Computed values

TaNb4Si3 (I4/mcm), (100) surface, 10.0 Å film by GGA-PBEsol => surface energy 2.8 J/m²
ZrPd₂Cu intermetallic (Pmmn) by rev-vdW-DF2 => density of states N(E) averaged over approximately EF ± 0.2 eV 0.408 states/eV per atom